When the (001) cobalt tellurite surface in Pnma (10.5 Å film) is calculated with HISS (remark: not the ground state), the electron affinity is 2.3 eV. When the (100) MgZn3O4 surface in I4/mmm (6.4 Å film) is calculated with r²SCAN+D4, the electron affinity is 3.3 eV. When the (001) CsLiCu2Br4 surface in I222 (13.5 Å film) is calculated with r2SCAN, the electron affinity is 2.7 eV. When the (100) Mg2SnSiAs4 surface in I-4 (9.0 Å film) is calculated with PBEsol, the electron affinity is 3.9 eV.